First-principles data

Calculations on wurtzite SiGe [P63mc] with PBE yield an energy of formation of 0.04 eV per atom.

With MACE-MPA-0 (machine-learned potential), we obtain for Cd₄Hg₂STe₅ [No. 156] (+2% strain applied along the [0001] axis) an energy relative to the unstrained cell of 2.151 meV/atom and a uniaxial stress, positive in tension of 0.993 GPa.

With GW (G0W0 from PBE), we obtain for InAl₂N₃ [No. 156] a calculated band gap of 2.08 eV.

With r2SCAN, we obtain for Sr2TiBiO6 [Fm-3m] (remark: doubtful: it includes the strain energy of another functional's geometry) an energy of formation of -2.63 eV per atom.

With r2SCANh, we obtain for In₂GaAlP₄ [No. 160] (fixed In₂GaAlAs₄ cell) a calculated smallest direct gap of 1.296 eV.

Calculations on rhombohedral trinickel diselenide (biaxial ε∥ = -0.5%, (0001) plane) with PBEsol yield a density of states within about 0.2 eV of the Fermi level of 0.402 states/eV per atom, an energy relative to the unstrained cell of 0.707 meV/atom and a mean in-plane stress, positive in tension of -1.410 GPa.

Calculations on HgZn₃S₃Se [No. 156] (+1% strain applied along the [11̄00] axis) with HSE06 yield a calculated band gap of 1.96 eV.

With HSE06, we obtain for YGaAl2N4 [P-42m] (on the lattice of ScGaAl2N4) a calculated smallest direct gap of 4.322 eV.